Simulation summary

Q: What does r2SCAN meta-GGA give for filled beta-Mn-type Mo₃Pt₂N?
A: The interband ε2 (0.5 eV) is 151, the interband ε2 (0.75 eV) is 77, the interband ε2 (1 eV) is 70, the interband ε2 (1.25 eV) is 51, the interband ε2 (1.5 eV) is 52 and the interband ε2 (2 eV) is 39.